{"compound": "amorphous-phase InGaZnO4", "system": "O atom (neighbours Zn at 1.88 Å (which has 3 O), Zn at 1.98 Å (4 O), Zn at 2.05 Å (4 O), Zn at 2.12 Å (4 O); 2.34 Å from the defect) at an O vacancy (charge +2; the missing O was bonded to 2 In and 2 Zn; nearest metals Zn at 2.2 Å, In at 2.3 Å, In at 2.4 Å, Zn at 2.5 Å and Zn at 3.4 Å)", "method": "r2SCAN", "remark": "such values missed their lab check; a learned potential made the glass", "oxygen-17 quadrupolar coupling C_Q [MHz]": 2.02, "quadrupolar asymmetry parameter ηQ": 0.63}